formula & case & functional & remark & areal density of O(film)–Pt(electrode) contacts [per nm²] & min. contact length (film O to electrode Pt) [angstrom] & average length of interfacial contacts between O atoms of the film and Pt atoms of the electrode [angstrom] & areal density of Ba(film)–Pt(electrode) contacts [per nm²] & min. contact length (film Ba to electrode Pt) [angstrom] & average length of interfacial contacts between Ba atoms of the film and Pt atoms of the electrode [angstrom] \\
\hline
short-circuited Pt/BaTiO$_3$/Pt heterostructure (tetragonal P4mm film, all layers (001)-oriented) & 17 cation planes thick, ending in BaO, at -3% biaxial strain, fcc Pt strained to fit the film, abrupt single-domain model, at the interface that the polarization points away from & r2SCAN+rVV10 & not checked against measurements & 6.8 & 2.04 & 2.04 & 33.8 & 2.99 & 3.59 \\